formula & case & theory & remark & isotropic ¹⁷⁷Hf hyperfine coupling a [MHz] & axial ¹⁷⁷Hf hyperfine coupling b (A∥ = a + 2b) [MHz] \\
\hline
m-hafnium oxide & substitutional Lu on the Hf site next to substitutional F on the O site, charge -1, spin 1/2, on the O site with 3 Hf at a mean 2.08 Å, about C1 symmetry, nucleus: Hf with 7 O at 2.04 to 2.26 Å, 5.65 Å from the atom with the most spin & HSE06 & hardly checked against measurements for such a metal; the orbital term is left out, and may be large; the isotropic part lacks core polarization & 17.7 & -0.43 \\